crystal & system & theory & remark & result \\
\hline
oxygen vacancy (V_O) in amorphous indium zinc oxide with In:Zn = 2:1 & O site coordinated to 3 In, mean of 7 sites & HSE & a learned potential made the glass; probably too shallow; leaves out levels buried in the valence band; some of its traps are shallow in r2SCAN, and may ionise in a larger cell & filled Kohn-Sham defect level relative to the conduction band minimum (charge 0) -0.87 eV \\
an O vacancy in amorphous In-Zn oxide (In:Zn = 1:1) & mean over 3 sites with 2 In + 1 Zn around the O site & HSE & a learned potential made the glass; probably too shallow; leaves out levels buried in the valence band; some of its traps are shallow in r2SCAN, and may ionise in a larger cell & filled Kohn-Sham defect level relative to the conduction band minimum (charge 0) -1.09 eV \\
oxygen vacancy (V_O) in amorphous indium zinc oxide with In:Zn = 1:2 & site-averaged value & HSE & a learned potential made the glass; probably too shallow; leaves out levels buried in the valence band, so may be too shallow; some of its traps are shallow in r2SCAN, and may ionise in a larger cell & filled Kohn-Sham defect level relative to the conduction band minimum (charge 0) -1.00 eV \\
substitutional H on an O site (H_O) in amorphous InGaZnO4 quenched at 270 K/ps & site-averaged value & HSE06 (relaxed in HSE06) & a learned potential made the glass; not checked against measurements; leaves out levels buried in the valence band, so may be too shallow; some of its traps are shallow in r2SCAN, and may ionise in a larger cell & filled Kohn-Sham defect level relative to the conduction band minimum (charge -1) -1.00 eV \\
substitutional hydrogen on an oxygen site, H_O, in amorphous indium gallium zinc oxide (In:Ga:Zn = 4:2:3) & mean over 3 sites with 1 In + 1 Ga + 1 Zn around the site & HSE & a learned potential made the glass; not checked against measurements; leaves out levels buried in the valence band; some of its traps are shallow in r2SCAN, and may ionise in a larger cell & filled Kohn-Sham defect level relative to the conduction band minimum (charge -1) -0.80 eV \\
an O vacancy in amorphous Ga-Zn oxide (Ga:Zn = 5:1) & mean over sites & HSE06 (relaxed in HSE06) & a learned potential made the glass; probably too shallow; leaves out levels buried in the valence band, so may be too shallow & filled Kohn-Sham defect level relative to the conduction band minimum (charge 0) -2.43 eV \\
oxygen vacancy (V_O) in amorphous gallium zinc oxide with Ga:Zn = 1:5 & O site coordinated to 4 Zn, mean of 8 sites & HSE & a learned potential made the glass; probably too shallow; leaves out levels buried in the valence band & filled Kohn-Sham defect level relative to the conduction band minimum (charge 0) -1.65 eV \\
substitutional hydrogen on an oxygen site, H_O, in amorphous indium gallium zinc oxide (In:Ga:Zn = 3:1:2) & site-averaged value & HSE06 (relaxed in HSE06) & a learned potential made the glass; not checked against measurements; leaves out levels buried in the valence band, so may be too shallow; some of its traps are shallow in r2SCAN, and may ionise in a larger cell & filled Kohn-Sham defect level relative to the conduction band minimum (charge -1) -0.70 eV \\
an O vacancy in amorphous In-Ga-Zn oxide (In:Ga:Zn = 2:3:1) & mean over 10 sites with 1 In + 2 Ga around the O site & HSE & a learned potential made the glass; probably too shallow; leaves out levels buried in the valence band; some of its traps are shallow in r2SCAN, and may ionise in a larger cell & filled Kohn-Sham defect level relative to the conduction band minimum (charge 0) -1.76 eV \\
oxygen vacancy in amorphous Ga2O3 & site-averaged value & r²SCAN & a learned potential made the glass; probably too shallow; leaves out levels buried in the valence band, so may be too shallow & filled Kohn-Sham defect level relative to the conduction band minimum (charge 0) -1.72 eV \\
O vacancy in amorphous In–Ga–Zn–O with a cation ratio In:Ga:Zn of 1:1:4 & site-averaged value & HSE & a learned potential made the glass; probably too shallow; leaves out levels buried in the valence band, so may be too shallow; some of its traps are shallow in r2SCAN, and may ionise in a larger cell & filled Kohn-Sham defect level relative to the conduction band minimum (charge 0) -1.41 eV \\
interstitial H in non-crystalline In-Zn oxide of metal ratio In:Zn = 1:5 & site-averaged value & HISS & a learned potential made the glass; not checked against measurements; leaves out levels buried in the valence band, so may be too shallow; some of its traps are shallow in r2SCAN, and may ionise in a larger cell & filled Kohn-Sham defect level relative to the conduction band minimum (charge -1, as a hydroxyl beside two trapped electrons) -1.00 eV \\